Simulation summary

1. ordered Ga0.5Al0.5Sb (11-20) surface (R3m), film 11.0 angstroms in thickness: revPBE conduction band minimum below the vacuum level 3.78 eV
2. Li-Al compound Li5Al4 (P-3m1), (11-20) surface plane, film 8.9 angstroms in thickness: PBE+D3(BJ) (remark: doubtful: it includes the strain energy of another functional's geometry) surface energy σ 1.14 J m⁻²
3. Pt2GeSi (Pmma), (100) surface, 5.0 Å film: DFT-PBE work function 4.88 eV
4. Mn-Fe-Pt-Ni compound MnFePtNi (P4mm), (110) surface plane, film 5.7 angstroms in thickness: DFT-PBEsol mean NN distance 2.472 Å, slab thickness d between the centres of the outermost atoms 4.206 Å, separation of the closest pair of atoms 2.360 Å
5. ordered Zr0.25Ti0.75S2 (Cmmm): DFT-PBEsol formation energy per atom -1.28 eV/atom
6. Sn3SiGe4 (P3m1), neutral Ge vacancy (next to 3 Ge and 1 Si), 32-atom cell, from the pure elements: PET-OMat-S (machine-learned potential) formation energy E_f 2.12 eV
7. NbVCN (P3m1), neutral Nb monovacancy, in-plane strain: -1.5% biaxial, plane: (0001), cell size: 36 atoms, μ_i = μ_i(pure element): DFT-PBEsol formation energy E_f 3.36 eV
8. BP, thin film exposing the (110) face, thickness: approx. 10 Å: HSE06@PBE conduction band minimum below the vacuum level 4.73 eV
9. Al4As3F3 (010) surface (Cm), film 4.0 angstroms in thickness: DFT-PBE mean NN distance 2.038 Å, slab thickness d between the centres of the outermost atoms 3.020 Å, separation of the closest pair of atoms 1.693 Å
10. ZnSiO3 (R32), Al atom occupying a Si lattice site, doped with 12.5% aluminum: PW91 (remark: doubtful) net spin magnetisation per cell 0.131 Bohr magnetons, largest atomic spin magnetic moment 0.010 Bohr magnetons
11. ordered Mg0.75Cd0.25, thin film exposing the (0001) face, t ≈ 10 Å, outermost Cd atoms replaced with Pd: DFT-PBE work function 3.88 eV
12. Si2CN4 (100) surface (Aea2), film 13.8 angstroms in thickness: PW91 (remark: doubtful: it includes the strain energy of another functional's geometry) surface energy σ 1.22 J m⁻²